First-principles data

Calculations on Pb3Sn2S3Se2 [R3m] (at 2 GPa) with PBEsol yield an a of 4.139 angstrom, a unit-cell edge length c of 50.71 angstrom, a volumetric mass density of 7.369 g/cm^3 and an average distance from each atom to its closest neighbor of 2.896 angstrom.
With r2SCAN, we obtain for ordered SrLaAgSe1.5S1.5 [Cm] a mean bond length at the Se site for 2-fold coordination of 2.985 angstrom and a mean bond length at the S site for 2-fold coordination of 2.707 angstrom.
Calculations on Cs2SrOsO6 [Fm-3m] with SevenNet-l3i5+D3(BJ) (machine-learned potential) yield a longitudinal acoustic velocity (polycrystalline average) of 4.284 km s⁻¹, a vt (polycrystal) of 2.271 km s⁻¹ and a Debye temperature from elastic constants of 292.1 K.
Calculations on vanadium diselenide [R-3m] (with the lattice vectors of TaSe2) with HSE06+D3(BJ) (remark: without LO-TO splitting) yield an ω_max(Γ) of 345 cm^-1.